crystal, symmetry, functional, V/N [Å³/atom]
rubidium zinc telluride Rb2ZnTe2, No. 132, r2SCAN+rVV10, 37.7